DFT results

A neutral C vacancy in cubic HfC [Fm-3m] was studied in PBEsol on r2SCAN geometries (remark: not checked against measurements), where its formation energy referenced to diamond equals 1.22 eV.
Within r2SCAN+rVV10 with HSE06 band edges, Cd-site Ru in hexagonal CdSe (chemical potentials referenced to the elemental phases) (remark: not checked against measurements) is found to have a formation energy for EF in the middle of the band gap of 3.13 eV and an equilibrium charge state for a mid-gap Fermi level of 1 e.
Mo(C6H6)2 adsorbed on Si(100)-(2×1), with one H on each dimer atom (coverage 0.85 per nm², intact) was studied in HSE06-D3//r2SCAN+rVV10 (remark: not checked against measurements; the gap nearly closes, so it's sensitive to the cell and method), where its binding energy to the surface (negative if bound) equals -0.71 eV.
A surface N atom (bonded to 4 Ga; 2.6 Å below the surface's top heavy atom; one of 6 alike) of GaN(10-10) with coadsorbed OH and H, one on each first-layer Ga and N atom, respectively was studied in r2SCAN on r2SCAN+rVV10 geometries, where its ground-state QTAIM charge of N equals -1.61 e and its final-state Bader charge of N, including the core-hole charge equals -1.34 e.